Simulation summary

[DFT (r2SCAN)] low-density non-crystalline InGaZnO4 (mass density 5.53 g/cm³), Zn atom (bonded to 4 O; 2.90 Å from the defect) at an O vacancy (charge +2; the missing O was bonded to 1 In and 2 Ga; nearest metals In at 2.3 Å, Ga at 2.5 Å, Zn at 2.9 Å, Ga at 3.1 Å and Ga at 3.5 Å) (remark: such values missed their lab check; a learned potential made the glass): C_Q(⁶⁷Zn) = -10.9 MHz, EFG asymmetry parameter η = 0.35